First-principles data

According to hybrid DFT (HSE06), TaY2As3O [Immm] has an elastic Debye temperature of 326.8 K.

At the DD-RSH-CAM level, C5H6N2O4 [P-1] shows a calculated smallest direct gap of 7.594 eV.